With PBE0-D3(BJ)//ωB97X-D3(BJ), we obtain for gaseous CHClBr2 (name: dibromochloromethane) a vertical ionization energy of 10.25 eV.
Calculations on the reaction MoHCp(CO)3(g) + 5/2 HCHO(g) → Mo(s) + 5/2 C2H2(g) + 11/2 CO(g) + 3 H2(g) with RPBE//rev-vdW-DF2 (remark: this method missed its lab check, putting depositions too far uphill) yield an electronic reaction energy of 8.18 eV, a reaction free energy with each gas at 1 bar (200 °C) of 2.22 eV, a reaction free energy with each gas at 1 bar (300 °C) of 1.15 eV and a reaction free energy with each gas at 1 bar (400 °C) of 0.07 eV.
Calculations on a Ga atom (bonded to 4 O at 1.82 to 1.88 Å) in amorphous InGaZnO4 (cooled at 3 K/ps) (defect-free, quenched sample 4) with HSE06 on r2SCAN geometries (remark: such values missed their lab check; a learned potential made the glass) yield a quadrupole coupling C_Q of ⁷¹Ga of -15.6 MHz.
Calculations on a two-atom system of uncharged Xe and W in free space (most stable electronic state found within the spin-unrestricted approach) with scalar-relativistic r2SCAN yield an expectation value of S² (0.9 Å apart) of 2.01, an expectation value of S² (1 Å apart) of 2.01, an expectation value of S² (1.1 Å apart) of 2.02, an expectation value of S² (1.2 Å apart) of 2.02, an expectation value of S² (1.3 Å apart) of 2.01 and an expectation value of S² (1.4 Å apart) of 0.00.
Calculations on NH3/fluorinated rutile-SnO2(110) (F_t 4.7 nm⁻², F_br 4.7 nm⁻²) (coverage 0.78 × 10¹⁴ cm⁻², molecular state) with r2SCAN+rVV10 yield a shortest bond from adsorbate N to surface Sn of 2.26 Å, a shortest hydrogen bond (N-H···F, from the adsorbate's H to the acceptor) of 2.01 Å and a largest change in N-H bond length on adsorption of 0.007 Å.
With ωB97M-V/SMD//B3LYP-D4 with 12 explicit outer waters, we obtain for the conversion of aqueous [Ni(H2O)6]²⁺ to [Ni(C2H4NO2)(H2O)4]⁺ with uptake of one C2H4NO2⁻ and loss of 2 H2O (ligand, in any protonation state: acetohydroxamate) (remark: this method missed its lab check; the method's mean absolute error on like measurements is 1.8 log units) a log10 of the binding constant at 25 °C of 9.2 and a standard Gibbs energy of reaction at 25 °C of -52.5 kJ/mol.
With CCSD(T)//ωB97X-D3(BJ), we obtain for gaseous IrH2Cl2 (name: dichlorodihydridoiridium) (remark: not checked against measurements) a vertical ionization energy of 9.51 eV, an adiabatic ionization energy of 9.36 eV, a vertical electron affinity of 2.79 eV, an adiabatic electron affinity of 3.04 eV and an anion vertical detachment energy of 3.21 eV.
Calculations on interstitial Na in alpha-quartz SiO2 [P3221] (charge 0, spin 1/2, about C1 symmetry, nucleus: Na with 6 O at 2.18 to 2.42 Å, part of the defect, 2.71 Å from the atom with the most spin) with HSE06 (remark: this charge is never the stable one; the isotropic part lacks core polarization) yield an isotropic ²³Na hyperfine coupling a of 7.39 MHz and an axial ²³Na hyperfine coupling b (A∥ = a + 2b) of 0.46 MHz.
With LAK ΔSCF on r2SCAN geometries, we obtain for a Zn atom (neighbours O at 1.94, 1.96, 1.98 and 2.06 Å; nearest metal Zn at 2.92 Å; 2.43 Å from the defect) at interstitial H (charge +1; as a hydroxyl; nearest metals Zn at 2.4 Å, Zn at 2.5 Å, In at 2.5 Å, Zn at 2.5 Å and Ga at 2.6 Å) in amorphous In-Ga-Zn oxide (In:Ga:Zn = 5:1:6) (remark: not checked against measurements; a learned potential made the glass; without the cell's charged background, about 0.2 eV higher per unit of positive charge) a core-level Zn 2p binding-energy shift (relative to its element's mean in the defect-free film) of 0.40 eV.
Calculations on the gas-phase dissociative ionization e⁻ + InCl3(OMe2) → InCl3⁺ + Me2O + 2 e⁻ with PBE0-D3(BJ)//ωB97X-D3(BJ) (remark: not checked against measurements) yield a thermochemical threshold energy at 0 K of 11.79 eV.
With r2SCAN+rVV10, we obtain for Pca2₁ ZrO2 with 18.8% Y on cation sites, compensated by vacancies on 4.69% of O sites (zero stress, one Zr26Y6O61 special quasirandom structure (SQS)) (remark: the polar phase is strongly distorted; a more distorted form of the stress-free polar phase is lower) a mean static permittivity (at fixed strain) of 29.0, a mean optical permittivity of 4.79, a static permittivity along the long axis a (at fixed strain) of 23.0, a static permittivity along b (at fixed strain) of 26.5 and a static permittivity along the polar axis c (at fixed strain) of 37.6.
With BEEF-vdW on rev-vdW-DF2 geometries, we obtain for an ordered monolayer of the thiol C10H5F17S (R-SH → RS* + ½ H2, R = 1H,1H,2H,2H-perfluorodecyl) on bare Cu(100) surface (2.25 molecules/nm², 1 per cell) (remark: this kind of calculation missed its lab check; without the metal adatoms that real thiolates bind; such changes were mostly too negative) a change in work function on coating of -0.76 eV.